First-principles data

Within hybrid DFT (HSE06), zirconium palladium nickel germanide (Zr2PdNiGe4) (Pm, monoclinic) is found to have a density of states within about 0.4 eV of the Fermi level of 0.274 states/eV per atom.